SevenNet-l3i5 (machine-learned potential) run on TiSnSe₄ in P222₁, orthorhombic, 2:2 superlattice finished: bulk modulus = 10 GPa
MACE-MPA-0 (machine-learned potential) run on Pb₂Sn₂SeSTe₂ in Pm, monoclinic, 1:1 superlattice finished: bulk modulus = 29 GPa
PET-MAD-S 1.6 (machine-learned potential) run on ZnCdHg4S2Te4 in P3m1, 1 + 1 superlattice finished: bulk modulus = 44 GPa
MACE-MPA-0+D3(BJ) (machine-learned potential) run on CeHfO₄ in P4/mmm, tetragonal, 1:1 superlattice finished: bulk modulus = 222 GPa
MACE-MPA-0 (machine-learned potential) run on TaNbRe2 in C2/m finished: bulk modulus = 319 GPa
SevenNet-0+D3(BJ) (machine-learned potential) run on WMoSe₂S₂ in P6̄m2, hexagonal, 2:2 superlattice finished: bulk modulus = 59 GPa
PET-OMat-S (machine-learned potential) run on MnPtTeSe in Pmma, orthorhombic, 1:1 superlattice (remark: not the ground state; doubtful: it relaxed to a cell whose proportions differ from the given one's by over 8%) finished: bulk modulus = 34 GPa
SevenNet-l3i5+D3(BJ) (machine-learned potential) run on AgYF₄ in R3̄m, rhombohedral finished: bulk modulus = 71 GPa
PET-OMat-S (machine-learned potential) run on MgVP₂ in P6₃/mmc, hexagonal finished: bulk modulus = 97 GPa
MACE-MPA-0 (machine-learned potential) run on MgCdHg₄Se₆ in C2, monoclinic, 1:1 superlattice (remark: doubtful: it relaxed to a cell whose proportions differ from the given one's by over 8%) finished: bulk modulus = 18 GPa
GFN1-xTB (tight binding) run on Al₃P₂As in Cm, monoclinic finished: bulk modulus = 69 GPa
PET-OMAD-S (machine-learned potential) run on Zr₂MoWGe₄Si₄ in Pmm2, orthorhombic, 1:1 superlattice finished: bulk modulus = 151 GPa